Simulation summary

With r²SCAN, we obtain for famatinite-type Cu3AsSe4 a ΔHf of -0.20 eV/atom. Measurements on Cu3AsSe4 (I-42m) find a formation enthalpy of -157.2 kJ/mol (298 K, EMF). Calculations on Na2NiH4 (space group I4/mmm) with r²SCAN yield a ΔHf of -0.23 eV/atom. Calculations on P (space group C2/m) with r²SCAN+rVV10 yield a ΔHf of 0.17 eV/atom. In the lab, P (red) shows a formation enthalpy of -18.4 kJ/mol (298 K, relative to white P). Calculations on chalcopyrite AlCuTe2 with HSE06+D3 yield a ΔHf of -0.41 eV/atom. Calculations on trigonal Al16Sr7GeSi16O64 (space group No. 147) (NSP calculation) with r²SCAN yield a ΔHf of -3.19 eV/atom. With r²SCAN, we obtain for Pt2Ge5 (space group C2/c) a ΔHf of -0.18 eV/atom. With r²SCAN, we obtain for tetragonal CoHf4Ge (space group No. 124) a ΔHf of -0.43 eV/atom. Calculations on monoclinic Ag3Pd6Te (space group No. 11) with GGA-PBEsol yield a ΔHf of -0.15 eV/atom. Calculations on orthorhombic CdHgAsCl (space group No. 51) with r²SCAN+rVV10 yield a ΔHf of -0.55 eV/atom. Calculations on tetragonal RuKP (space group No. 129) with r²SCAN yield a ΔHf of -0.67 eV/atom. Calculations on tetragonal Sn2Ni4Sr (space group No. 140) with LDA yield a ΔHf of -0.37 eV/atom. Calculations on triclinic Ru8Al7CoO32 (space group No. 2) with r²SCAN yield a ΔHf of -1.88 eV/atom.